Computed values

formula, space group, case, theory, remark, result
IrAl, Pm3̄m, "vacancy-mediated migration of W, replacing aluminum, with an aluminum-site vacancy as its partner", DFT-r2SCAN, -, "Q_Bader(W), lowest-energy state 1.27 e; magnetic moment of W in the lowest-energy state 0 μB; defect relaxation volume in the ground state -0.3 Å3; shortest W-Ir distance in the lowest-energy state 2.56 Å; shortest W-Al distance in the lowest-energy state 3.02 Å"
"hydroxylated monoclinic HfO2(-111), with 2.3 terminal OH and 2.3 bridging OH per nm²", -, "C atom (in C6H15O3Ti; bonded to 3 H and C; one of 4 alike) of the adsorbed product of the step O-Ti(OiPr)3* + H2O → O-Ti(OH)(OiPr)2* + iPrOH (earlier: Ti(OiPr)4 binds at O-H and loses OiPr as iPrOH), coverage 0.76 per nm²", r²SCAN ΔSCF on r²SCAN+rVV10 geometries, "its lab check passed, but had no case like this; the product may have lower forms", "C 1s core ionization energy (relative to the vacuum level of the surface with no adsorbate, calibrated using one experimental peak) 289.77 eV"
amorphous Ga-Zn oxide (Ga:Zn = 2:1), -, "Ga atom (with a share of the trapped electrons; neighbours O at 1.88, 1.89 and 2.01 Å; nearest metal Zn at 2.39 Å; 3.34 Å from the defect) at interstitial H (charge -1; as a hydroxyl; nearest metals Ga at 2.5 Å, Zn at 2.6 Å, Ga at 2.7 Å, Zn at 2.7 Å and Zn at 2.9 Å)", LAK ΔSCF on r²SCAN geometries, "not checked against measurements; a learned potential made the glass; metals trap two of the electrons; includes a lasting rearrangement of the glass; without the cell's charged background, about 0.2 eV higher per unit of positive charge", ΔBE(Ga 2p) relative to the Ga mean in the defect-free film -0.87 eV
amorphous Ga₂O₃, -, metal with the most spin at an O vacancy holding one H (charge 0; with one electron trapped on metals), HSE06 on r²SCAN geometries, not checked against measurements; a learned potential made the glass; this method's Ga and In couplings were 30 to 70% too small in two measured radicals; the isotropic part lacks core polarization; such forms are almost never the stable ones; some sites may ionize in a larger cell, isotropic ⁶⁹Ga hyperfine coupling (mean over the 8 sites where it's bonded to 4 O) 2776 MHz
pentatitanium trisilicide, P6₃/mcm, interstitial Be (Beᵢ) diffusion, PBEsol on r²SCAN geometries, not checked against measurements, "diffusion barrier along [001] 1.36 eV; migration barrier in all three dimensions 2.59 eV; solution energy at the highest saddle point, relative to bulk Be 2.09 eV"
In-Ga-O in the amorphous phase (In:Ga at. ratio 1:2), -, "O atom (neighbours Ga at 1.86 Å (which has 4 O), Ga at 1.93 Å (4 O), Ga at 2.00 Å (5 O)), quenched, defect-free, sample ID 6, 1 eV broadening applied, energy calibrant: measured ZnO peak", r²SCAN with a full core hole, such values missed their lab check; a learned potential made the glass, "oxygen K-edge photoabsorption onset (defined by σ reaching 0.25 Mb) 532.80 eV; centre of gravity of the oxygen K-edge X-ray absorption spectrum over 528–548 eV 538.81 eV; oxygen K-edge absorption peak energy (1st of 3 peaks) 535.2 eV; E_peak (O K-edge XAS, 2nd of 3 peaks) 538.4 eV; O K-edge absorption peak energy (3rd of 3 peaks) 546.8 eV"
bare W(110), -, "surface W atom (bonded to H and 10 W, and to C and Ga of the adsorbate; 0.1 Å above the adsorbate-free surface's top heavy atom; one of 3 alike) beside intact adsorbed GaEt3, coverage 0.88 per nm²", RPBE ΔSCF on r²SCAN+rVV10 geometries, "its lab check passed, but had no case like this; at best metastable, as a reacted form is lower", "W 4f7/2 binding energy (referenced to the Fermi level, calibrated to one measured line) 31.31 eV; W 4f7/2 binding energy shift relative to the substrate peak -0.08 eV"
Ga-Zn-O in the amorphous phase (Ga:Zn at. ratio 5:1), -, "O atom (bonded to 3 Ga; 2.66 Å from the defect) (the lower in coupling of 2 such) at an O vacancy holding two H (charge 0; as two H on metals; the missing O was bonded to 3 Ga; nearest metals Ga at 1.7 Å, Ga at 1.9 Å, Ga at 2.3 Å, Ga at 3.3 Å and Ga at 3.4 Å)", HSE06 on r²SCAN geometries, such values missed their lab check; a learned potential made the glass, nuclear quadrupole coupling constant C_Q of ¹⁷O 4.08 MHz
wurtzite gallium mononitride, -, "Zn atom occupying a Ga lattice site paired with a Zn atom occupying a Ga lattice site, most favourable atomic arrangement for each defect charge", DFT-r2SCAN, not checked against measurements, "P_min (q = 0), lowest principal value of the elastic dipole tensor Pij (P > 0 for expansion) 0.1 eV; median of the three elastic dipole tensor eigenvalues for the defect with charge 0 (positive when the crystal tends to expand) 0.8 eV; elastic dipole tensor, max. principal value (q = 0, > 0 for expansion) 7.2 eV"
"Ir(111), with a quarter layer of O in fcc hollows (2×2)", -, "C atom (bonded to 2 H, N and C; C-N 1.39 Å, C-C 1.51 Å) of intact adsorbed SiH3(NEt2), coverage 0.98 per nm²", PBEsol ΔSCF on r²SCAN+rVV10 geometries, "its lab check passed, but had no case like this; at best metastable, as a reacted form is lower", "C 1s binding energy (referenced to the Fermi level, calibrated to one measured line) 284.88 eV"
bare 4H-SiC(112̄0), -, "C atom (in C2H5; bonded to 2 H and C, and to Si of the surface) of reacted ZnEt2 (split into C2H5Zn (on C and Si) and C2H5 (on Si)), surface concentration Γ = 0.93 nm⁻²", HSE06 ΔSCF on r²SCAN+rVV10 geometries, "its lab check passed, but had no case like this; other products may be lower", "C 1s core ionization energy (relative to the vacuum level of the surface with no adsorbate, calibrated using one experimental peak) 289.03 eV; C 1s binding energy shift relative to the substrate peak 1.14 eV"
gaseous Ni(allyl)(hfac), -, name: (allyl)(hexafluoroacetylacetonato)nickel, ωB97M-V without VV10//ωB97X-D3(BJ), not checked against measurements, "α_iso (static, electronic) 20.1 Å3"